{"compound": "3C-SiC", "space_group": "F-43m", "system": "O on C's site next to a vacancy of Si, 3C polytype, charge +1, spin 3/2, about C3v symmetry", "method": "r2SCAN on HSE06 geometries", "remark": "a state with opposed spins is lower; not HSE06's ground state", "N↑ − N↓ summed over all C atoms [electrons]": 2.85, "N↑ − N↓ summed over all O atoms [electrons]": 0.02, "N↑ − N↓ summed over all Si atoms [electrons]": 0.13}